DFT results

K4 O5 Sb2 (Amm2, no. 38), -3.6% uniaxial strain parallel to [001] by GGA-PBE => uniaxial stress, positive in tension -1.362 GPa
GeSi3 (Cm), -1% biaxial strain in the (001) plane by PET-OMAD-S (machine-learned potential) => energy relative to the unstrained cell 2.429 meV/atom, mean in-plane stress, positive in tension -1.885 GPa
GeTe (germanium telluride), two-dimensional structure by rVV10 => ionization energy 4.5 eV
Al1 Co4 Ti1 (F-43m, no. 216) by EAM (force field) => longitudinal speed of sound in a polycrystal 5.772 km/s, transverse speed of sound in a polycrystal 3.021 km/s, elastic Debye temperature 424.9 K
YTe (yttrium monotelluride) (P-6m2, no. 187) by GGA-PBEsol => density of states within about 0.2 eV of the Fermi level 1.314 states/eV per atom, mean Fermi velocity 2.741 10⁵ m/s
In1 N2 Y1 (R3m, no. 160) by WC => energy of formation -0.9 eV/atom
Pb<sub>2</sub>ZrTiO<sub>6</sub> (PZT 50/50) (I4mm, no. 107) by SevenNet-l3i5 (machine-learned potential) => energy relative to the P4/mmm structure -46.40 meV/atom
Mo7 N8 W1 (P-6m2, no. 187), -2% uniaxial strain parallel to [1-100] by GGA-PBEsol => mean transverse strain 0.486 %
Hf1 S8 Zr3 (Amm2, no. 38) by GGA-PBEsol (remark: doubtful) => hole mass (harmonic mean over directions) 0.353 m_e
As2 Ba1 O8 Pb2 (P1, no. 1), +2% biaxial strain parallel to (010), zero out-of-plane strain by GGA-PBEsol => hole mass (harmonic mean over directions) 1.694 m_e, energy relative to the unstrained cell 4.569 meV/atom, mean in-plane stress, positive in tension 2.585 GPa
Cu3 Eu4 Ga8 In8 (P4/mmm, no. 123) by PBE+U => lattice constant a 6.608 Å, lattice constant c 11.90 Å
HfTiSe4 (P-4m2) by revPBE+U => calculated band gap 0.2 eV
ZnSiN<sub>2</sub> (zinc silicon nitride) (P-6m2, no. 187) by rev-vdW-DF2 => density 4.180 g/cm³, mean distance to the nearest neighbour 1.835 Å, lattice constant a 3.178 Å, lattice constant c 5.518 Å, mean distance from the Si site to its 3 nearest neighbours 1.835 Å
CoCl<sub>2</sub> (cobalt chloride), two-dimensional structure, uniaxial ε = -1.5% along the shortest lattice translation by GGA-PBEsol (remark: without LO-TO splitting) => top optical phonon 270 cm-1
Nb2 S5 (I4/mmm, no. 139), P = 2 GPa by r²SCAN => lattice constant a 6.465 Å, lattice constant c 11.05 Å, density 2.489 g/cm³, mean distance to the nearest neighbour 2.303 Å, mean distance from the S site to its 2 nearest neighbours 2.324 Å
Mg1 N4 Si2 Zn1 (Pc, no. 7), +2% biaxial strain parallel to (001), zero out-of-plane strain by GGA-PBE (remark: doubtful) => energy relative to the unstrained cell 10.82 meV/atom
Hf1 O6 Sr2 Ti1 (Amm2, no. 38), ε<sub>biax</sub> = -3% in the (100) plane by MACE-MPA-0 (machine-learned potential) => energy relative to the unstrained cell 22.03 meV/atom, mean in-plane stress, positive in tension -9.598 GPa
Ga4PAsSb2 (P1), +2.25% uniaxial strain along [100], other dimensions held by GGA-PBE => mean distance to the nearest neighbour 2.514 Å, shortest distance from Ga to its first shell of neighbours 2.423 Å, longest distance from Ga to its first shell of neighbours 2.736 Å
Ba2 O6 Ti1 V1 (P4/mmm, no. 123) by GGA-PBEsol => net moment 0.1 μB/atom
Sc2SeTe2, sheet by optB88-vdW => hole mass (harmonic mean over directions) 0.191 m_e
Mo1 O9 W2 (P-3m1, no. 164) by GGA-PBEsol (remark: doubtful: the gap is so narrow that the bands may be inverted) => hole mass (harmonic mean over directions) 1.674 m_e
Ca3CdF8 (Cmmm), -1% uniaxial strain along [001] by GGA-PBE => volume 14 Å³/atom
AlB5N6 (Amm2), at 6 GPa by PBE0@PBE => calculated band gap 3.9 eV
LiCuIn2Te4 (I-4), +1% biaxial strain in the (001) plane by optB88-vdW => hole mass (harmonic mean over directions) 0.219 m_e